First-principles data

[rev-vdW-DF2] Zr_Si defect 3.0 Å beneath the Co/Si-terminated (100) surface of CoSi: height of the zirconium atom over the uppermost atoms of the pristine surface = -2.82 angstrom, Zr displacement from the ideal lattice site = 0.17 angstrom, r(Zr–nearest Co) = 2.46 angstrom, r(Zr–nearest Si) = 2.71 angstrom, net Bader charge of Zr = 1.36 e, maximum displacement of the host atoms = 0.38 angstrom